{"formula": "wurtzite GaN", "case": "B_Ga–P_N center, charge +1, spin 1/2, about Cs symmetry, nucleus: Ga with 3 N at 1.92 to 1.93 Å and 1 P at 2.25 Å, 2.25 Å from the atom with the most spin, mean of 2 alike", "xc": "r2SCAN on HSE06 geometries", "remark": "this charge is never the stable one; the isotropic part lacks core polarization; in a test radical the isotropic part was over 25% off the all-electron value", "Fermi contact term for ⁶⁹Ga [MHz]": -41.2, "dipolar hyperfine coupling T(⁶⁹Ga) (A∥ = A_iso + 2T) [MHz]": 3.06}
{"formula": "fluorinated wurtzite ZnO(10-10), with 11.9 F per nm²", "case": "Xe atom (in FXe; bonded to F, and to O of the surface) of reacted XeF2 (split into FXe (on O) and F (on Zn)), coverage 0.75 per nm²", "xc": "r2SCAN on r2SCAN+rVV10 geometries", "remark": "the surface is metastable, as it has a lower form; other products may be lower; less sure, as electrons probably drifted into a level that the hole pulls down", "QTAIM charge of Xe in the presence of the core hole, including the hole's charge [e]": 1.43, "Bader electrons gained by the adsorbate upon core-hole creation (overestimates the charge transfer)": 0.53}